The N interstitial (N_i) in rutile titanium dioxide was studied in DFT-r2SCAN, where its shortest N–O bond length, q = +5 equals 1.38 angstrom.
N incorporated on the O sublattice (NO) in rhombohedral yttrium oxyfluoride in R-3m, No. 166 was studied in DFT-HSE06 (remark: this charge state isn't settled), where its shortest N–O bond length, q = +5 equals 1.23 angstrom, its off-center distance of the N dopant, charge state +5 equals 1.38 angstrom, its shortest N–O bond length, q = +4 equals 1.33 angstrom, its off-center distance of the N dopant, charge state +4 equals 2.48 angstrom, its shortest N–O bond length, q = +2 equals 1.39 angstrom and its off-center distance of the N dopant, charge state +2 equals 0.49 angstrom.
Within DFT-r2SCAN, N on O's site in WO3 in P21/c (on the 4e site with 2 W neighbours at a mean 1.97 Å) is found to have a shortest N–O bond length, q = +5 of 1.24 angstrom, an off-center distance of the N dopant, charge state +5 of 1.72 angstrom, a shortest N–O bond length, q = +4 of 1.32 angstrom, an off-center distance of the N dopant, charge state +4 of 1.66 angstrom, a shortest N–W bond length, q = -1 of 1.73 angstrom and an off-center distance of the N dopant, charge state -1 of 0.07 angstrom.